Computed values

compound; symmetry; case; functional; remark; result
ordered Ba0.5Sr0.5O; R-3m; V(O) center; r²SCAN with HSE06 band edges; further charges may be stable; "unpaired electrons (charge +2) 0.00; unpaired electrons (charge +1) 1"
CaSnF6; R-3; F vacancy; r²SCAN with HSE06 band edges; -; "unpaired electrons (charge +1) 0.00; unpaired electrons (charge 0) 1; unpaired electrons (charge -1) 0.00"
Y4Zr3O12; P-1; O(i) center; r²SCAN with HSE06 band edges; -; "unpaired electrons (charge +2) 0.00; unpaired electrons (charge +1) 1; unpaired electrons (charge 0) 0.00; unpaired electrons (charge -2) 0.00"
Ca4As3; Pbam; Se(As) center, 8i Wyckoff site with reduced coordinates (0.16, 0.18, 0.23); r²SCAN+rVV10 with HSE06 band edges; further charges may be stable; "unpaired electrons (charge +1) 0.00; unpaired electrons (charge 0) 1"
orthorhombic ZnGeN2; Pna21; Zn(Ge) center; r²SCAN with HSE06 band edges; -; "unpaired electrons (charge -1) 1; unpaired electrons (charge -2) 0.00"
Ba(ClO3)2·H2O; C2/c; N(O) center, on the 8f position with (x, y, z) = (0.12, 0.36, 0.12); r²SCAN with HSE06 band edges; -; "unpaired electrons (charge +1) 0.00; unpaired electrons (charge 0) 1; unpaired electrons (charge -1) 0.00"
ordered Cd0.2Zn0.8Se; I-4m2; Se(i) center; r²SCAN with HSE06 band edges; -; "unpaired electrons (charge +1) 1; unpaired electrons (charge 0) 0.00"
Y2Mo3O12; P-421m; F(O) center, on the 8f position with (x, y, z) = (0.04, 0.81, 0.1); r²SCAN with HSE06 band edges; -; "unpaired electrons (charge +1) 0.00; unpaired electrons (charge 0) 1"
Ca5SeS4; C2/m; interstitial S; r²SCAN with HSE06 band edges; -; "unpaired electrons (charge +1) 1; unpaired electrons (charge 0) 0.00; unpaired electrons (charge -2) 0.00"
Ta2O5; Cm; Cl on O's site, site 2a at 0.59 0 0.37; r²SCAN with HSE06 band edges; further charges may be stable; "unpaired electrons (charge +1) 0.00; unpaired electrons (charge 0) 1"
natrotantite (Na2Ta4O11); -; V(Na) center; r²SCAN with HSE06 band edges; further charges may be stable; "unpaired electrons (charge +1) 0.00; unpaired electrons (charge 0) 1; unpaired electrons (charge -1) 0.00"
Y6WO12; R-3; V(O) center, on the 18f position with (x, y, z) = (0.03, 0.22, 0.4); r²SCAN with HSE06 band edges; further charges may be stable; "unpaired electrons (charge +2) 0.00; unpaired electrons (charge +1) 1"